Compound  Symmetry  Functional  La 5d orbital occupancy per atom  Barycentre of the filled part of the La 5d band referenced to the Fermi energy [eV]  La 4f orbital occupancy per atom  Barycentre of the filled part of the La 4f band referenced to the Fermi energy [eV]  Pt 5d orbital occupancy per atom  Barycentre of the filled part of the Pt 5d band referenced to the Fermi energy [eV]
LaPt3B  Imma  DFT-r2SCAN  2.0  -3.04  0.2  -2.51  8.9  -3.80